orthorhombic calcium chromite (CaCr<sub>2</sub>O<sub>4</sub>) in Cmcm by r2SCAN -> mean spins with what they induce (Cr) 2.94 μB
Sr2RuTaO6 in C2/m by r2SCAN -> mean spins with what they induce (Ru) 1 μB